Simulation summary

1. CaY₄Pt₅ (P4/mmm, No. 123): DFT-HSE06 (remark: doubtful: it includes the strain energy of another functional's geometry) formation energy -1.3 eV/atom
2. BaIr₂Sn₂ (I4/mmm, No. 139), (100) surface plane, slab thickness = 8.9 Å: DFT-PBEsol surface energy 1.0 J/m2